{"formula": "MgCl2(0001) (P-3m1) grown on BN(100) (F-43m), fit 2", "xc": "r²SCAN+rVV10 with HSE06 band edges", "Ev(film) - Ev(substrate) [eV]": -2.80, "Ec(film) - Ec(substrate) [eV]": -1.59}
{"formula": "Be2HfF8", "sg": "I41/acd", "xc": "G₀W₀@r²SCAN (with r²SCAN's spin-orbit coupling added)", "computed minimum direct band gap (G0W0+SOC) [eV]": 11.99, "computed offset of the smallest direct gap above the band gap in G0W0 with SOC [eV]": 0.00}